Task: estimate the r2SCAN+U result for triclinic MgCaP2O7 (P-1).
Answer: cell volume per atom 11.5 A^3/atom

Task: estimate the HSE06 result for orthorhombic YLaTe3 (Cmcm).
Answer: cell volume per atom 33.8 A^3/atom